Calculated properties

- amorphous In-Ga-Zn oxide (In:Ga:Zn = 1:2:1), Ga atom (bonded to 4 O; 3.96 Å from the defect) at an O vacancy holding one H (charge +1; as H on metal; the missing O was bonded to 1 Ga and 3 Zn; nearest metals Zn at 1.7 Å, Zn at 1.9 Å, Zn at 2.1 Å, Ga at 2.7 Å and In at 3.5 Å): HSE06 on r2SCAN geometries (remark: such values missed their lab check; a learned potential made the glass) ⁷¹Ga quadrupolar coupling constant C_Q 13.4 MHz
- a-In-Ga-O (cation ratio In:Ga = 1:1), Ga atom (neighbours O at 1.85, 1.90, 1.95 and 2.02 Å; H at 1.68 Å; nearest metal In at 3.11 Å; 1.68 Å from the defect) at an O vacancy holding one H (charge +1; as H on metal; the missing O was bonded to 1 In and 3 Ga; nearest metals Ga at 1.8 Å, In at 2.0 Å, Ga at 2.5 Å, Ga at 2.7 Å and Ga at 3.0 Å): LAK on r2SCAN geometries (remark: such values missed their lab check; a learned potential made the glass) ⁷¹Ga quadrupolar coupling constant C_Q -20.4 MHz, quadrupolar asymmetry parameter ηQ 0.80
- amorphous InGaZnO_x (In/Ga/Zn molar ratio 2/2/1), Ga atom (bonded to 4 O at 1.79 to 1.88 Å), pristine, quenched model 5: LAK on r2SCAN geometries (remark: such values missed their lab check; a learned potential made the glass; the sign means little, as η is near 1) ⁷¹Ga quadrupolar coupling constant C_Q -17.8 MHz
- a-In-Ga-O (cation ratio In:Ga = 1:2), Ga atom (bonded to 5 O; 3.64 Å from the defect) at an O vacancy holding one H (charge -1; as H on metal; the missing O was bonded to 1 In and 3 Ga; nearest metals In at 2.0 Å, Ga at 2.1 Å, Ga at 2.2 Å, Ga at 2.4 Å and Ga at 3.2 Å): r²SCAN (remark: such values missed their lab check; a learned potential made the glass; metals trap two of the electrons, and in HSE06 such forms are almost never as stable as charge +1) ⁷¹Ga quadrupolar coupling constant C_Q -18.2 MHz, quadrupolar asymmetry parameter ηQ 0.45
- reduced-density amorphous InGaZnO4 (ρ = 5.53 g cm⁻³), Ga atom (bonded to 4 O at 1.81 to 1.86 Å) (the 2nd highest in coupling of 3 such), pristine, quenched model 1: r²SCAN (remark: such values missed their lab check; a learned potential made the glass) ⁷¹Ga quadrupolar coupling constant C_Q 12.6 MHz, quadrupolar asymmetry parameter ηQ 0.40
- amorphous In-Ga-Zn oxide (In:Ga:Zn = 2:1:1), Ga atom (bonded to 4 O; 3.05 Å from the defect) at interstitial H (charge +1; as a hydroxyl; nearest metals In at 2.6 Å, In at 2.8 Å, In at 2.8 Å, In at 3.0 Å and Ga at 3.1 Å): r²SCAN (remark: such values missed their lab check; a learned potential made the glass; the sign means little, as η is near 1) ⁷¹Ga quadrupolar coupling constant C_Q 22.6 MHz, quadrupolar asymmetry parameter ηQ 0.93
- amorphous Ga2O3, Ga atom (neighbours O at 1.89, 1.91, 1.97 and 2.07 Å; H at 1.60 Å; nearest metal Ga at 2.93 Å; 1.6 Å from the defect) at an O vacancy holding two H (charge 0; as two H on metals; the missing O was bonded to 3 Ga; nearest metals Ga at 1.7 Å, Ga at 1.9 Å, Ga at 2.1 Å, Ga at 2.9 Å and Ga at 3.2 Å): HSE06 on r2SCAN geometries (remark: such values missed their lab check; a learned potential made the glass) ⁷¹Ga quadrupolar coupling constant C_Q -19.5 MHz, quadrupolar asymmetry parameter ηQ 0.48
- amorphous InGaZnO_x (In/Ga/Zn molar ratio 3/1/2), Ga atom (bonded to 4 O; 3.04 Å from the defect) at an O vacancy holding two H (charge +2; as one H on metal and a hydroxyl; the missing O was bonded to 2 In and 1 Ga; nearest metals Ga at 1.8 Å, In at 2.2 Å, In at 2.4 Å, Ga at 3.4 Å and Zn at 3.5 Å): HSE06 on r2SCAN geometries (remark: such values missed their lab check; a learned potential made the glass) ⁷¹Ga quadrupolar coupling constant C_Q -17.9 MHz
- amorphous InGaZnO_x (In/Ga/Zn molar ratio 2/1/2), Ga atom (bonded to 4 O; to 5 O without the defect; 3.83 Å from the defect) at interstitial H (charge -1; as a hydroxyl; nearest metals Zn at 2.3 Å, In at 2.5 Å, Zn at 2.5 Å, In at 2.6 Å and Ga at 2.7 Å): HSE06 on r2SCAN geometries (remark: such values missed their lab check; a learned potential made the glass; it may ionize in a larger cell; metals trap two of the electrons, and in HSE06 such forms are almost never as stable as charge +1; includes a lasting rearrangement of the glass) ⁷¹Ga quadrupolar coupling constant C_Q 19.5 MHz
- amorphous InGaZnO_x (In/Ga/Zn molar ratio 1/3/6), Ga atom (bonded to 4 O; 3.45 Å from the defect) at interstitial H (charge -1; as H on metal; nearest metals Zn at 1.6 Å, Zn at 1.7 Å, Ga at 2.3 Å, Zn at 2.8 Å and In at 3.1 Å): r²SCAN (remark: such values missed their lab check; a learned potential made the glass; usually not the lowest form at this charge) ⁷¹Ga quadrupolar coupling constant C_Q -19.8 MHz, quadrupolar asymmetry parameter ηQ 0.33
- a-In-Ga-O (cation ratio In:Ga = 2:1), Ga atom (with a share of the trapped electrons; neighbours O at 1.88, 1.95 and 1.98 Å; nearest metal In at 2.60 Å; 2.37 Å from the defect) at interstitial H (charge -1; as a hydroxyl; nearest metals Ga at 2.4 Å, In at 2.7 Å, In at 2.8 Å, In at 2.8 Å and In at 3.2 Å): r²SCAN (remark: such values missed their lab check; a learned potential made the glass; it may ionize in a larger cell; metals trap two of the electrons, and in HSE06 such forms are almost never as stable as charge +1) ⁷¹Ga quadrupolar coupling constant C_Q -18.9 MHz, quadrupolar asymmetry parameter ηQ 0.46
- amorphous InGaZnO_x (In/Ga/Zn molar ratio 4/2/3), Ga atom (bonded to 4 O; to 5 O without the defect; 2.38 Å from the defect) at interstitial H (charge +1; as a hydroxyl; nearest metals Ga at 2.4 Å, Zn at 2.5 Å, In at 2.5 Å, Zn at 2.7 Å and In at 2.7 Å): r²SCAN (remark: such values missed their lab check; a learned potential made the glass) ⁷¹Ga quadrupolar coupling constant C_Q -10.5 MHz, quadrupolar asymmetry parameter ηQ 0.38
- a-In-Ga-O (cation ratio In:Ga = 1:5), Ga atom (bonded to 4 O; 3.42 Å from the defect) at interstitial H (charge -1; as H on metal; nearest metals Ga at 1.5 Å, Ga at 2.8 Å, Ga at 3.1 Å, Ga at 3.3 Å and In at 3.4 Å): HSE06 on r2SCAN geometries (remark: such values missed their lab check; a learned potential made the glass; usually not the lowest form at this charge) ⁷¹Ga quadrupolar coupling constant C_Q -15.7 MHz
- amorphous InGaZnO_x (In/Ga/Zn molar ratio 1/3/2), Ga atom (bonded to 4 O; 3.56 Å from the defect) (the lower in coupling of 2 such) at an O vacancy holding one H (charge -1; as H on metal; the missing O was bonded to 3 Ga; nearest metals Ga at 1.6 Å, Ga at 1.8 Å, Ga at 2.1 Å, Ga at 3.4 Å and Ga at 3.6 Å): LAK on r2SCAN geometries (remark: such values missed their lab check; a learned potential made the glass; metals trap two of the electrons, and in HSE06 such forms are almost never as stable as charge +1) ⁷¹Ga quadrupolar coupling constant C_Q 14.9 MHz
- a-Ga-Zn-O (cation ratio Ga:Zn = 1:1), Ga atom (bonded to 4 O; 3.28 Å from the defect) at interstitial H (charge -1; as H on metal; nearest metals Zn at 1.7 Å, Zn at 1.9 Å, Ga at 2.4 Å, Ga at 3.2 Å and Zn at 3.3 Å): HSE06 on r2SCAN geometries (remark: such values missed their lab check; a learned potential made the glass; usually not the lowest form at this charge) ⁷¹Ga quadrupolar coupling constant C_Q 18.4 MHz
- amorphous InGaZnO_x (In/Ga/Zn molar ratio 1/1/2), Ga atom (bonded to 4 O; 3.65 Å from the defect) at an O vacancy holding one H (charge -1; as H on metal; the missing O was bonded to 2 Ga and 1 Zn; nearest metals In at 1.8 Å, Zn at 2.1 Å, Ga at 2.7 Å, In at 3.0 Å and Ga at 3.1 Å): r²SCAN (remark: such values missed their lab check; a learned potential made the glass; it may ionize in a larger cell; metals trap two of the electrons, and in HSE06 such forms are almost never as stable as charge +1) ⁷¹Ga quadrupolar coupling constant C_Q -32.3 MHz, quadrupolar asymmetry parameter ηQ 0.63
- amorphous In-Ga-Zn oxide (In:Ga:Zn = 2:3:1), Ga atom (bonded to 4 O; 3.26 Å from the defect) at interstitial H (charge +1; as a hydroxyl; nearest metals Ga at 2.6 Å, Zn at 2.6 Å, Ga at 2.6 Å, Ga at 2.9 Å and Ga at 3.3 Å): LAK on r2SCAN geometries (remark: such values missed their lab check; a learned potential made the glass) ⁷¹Ga quadrupolar coupling constant C_Q 16.0 MHz
- a-Ga-Zn-O (cation ratio Ga:Zn = 5:1), Ga atom (bonded to 4 O; to 5 O without the defect; 2.32 Å from the defect) at an O vacancy holding two H (charge +2; as one H on metal and a hydroxyl; the missing O was bonded to 2 Ga and 2 Zn; nearest metals Ga at 1.8 Å, Zn at 2.2 Å, Ga at 2.3 Å, Zn at 2.5 Å and Ga at 3.2 Å): HSE06 on r2SCAN geometries (remark: such values missed their lab check; a learned potential made the glass) ⁷¹Ga quadrupolar coupling constant C_Q 27.3 MHz